Calculated properties

Calculations on Rh3Au5 (space group No. 119) with PET-OMat-S (machine-learned potential) yield an atomic volume of 16.4 Å3/atom.

Calculations on NaLu2NbO6 (space group P21/c) with DFT-r2SCAN (remark: doubtful: it includes the strain energy of another functional's geometry) yield an E_form of -3.29 eV per atom.

Calculations on NbB2 (space group P6/mmm) (on the lattice of WB2) with MACE-MPA-0 (machine-learned potential) yield a Hill shear modulus of 261.0 GPa, a Young's modulus (Voigt–Reuss–Hill average) of 613.8 GPa, a C11 of 663.1 GPa, a C12 of 100.7 GPa, a C13 of 216.4 GPa and a C33 of 456.1 GPa. Experimentally, unstrained NbB2 (P6/mmm) has a Young's modulus of 630 GPa.

Calculations on Ca3Au2AgTl3 (space group No. 189) with TPSS (remark: doubtful) yield an electronic density of states near the Fermi level (within about 0.2 eV) of 0.540 states/eV per atom.

With DFT-HSE06, we obtain for CoNiAgCu (space group No. 25) (+1% uniaxial strain along [001], other dimensions held) a net spin moment of 0.69 Bohr magnetons per atom.

With HSE06+D3, we obtain for La2In2SeS5 (space group No. 8) a calculated density of 4.408 g/cm³, a mean nearest-neighbour distance of 2.592 Å, a unit-cell edge length a of 19.81 Å, a unit cell dimension b of 4.196 Å, a c-axis length of 7.275 Å and a β (conventional cell) of 111.5 degrees.

With r2SCAN+D4+SOC, we obtain for Cs2NaNF6 (space group No. 225) (remark: doubtful) a directionally averaged hole effective mass (harmonic mean) of 7.240 m_e.

With PET-MAD-S 1.6 (machine-learned potential), we obtain for Au2SnBi (space group No. 8) a bulk elastic modulus of 73 GPa.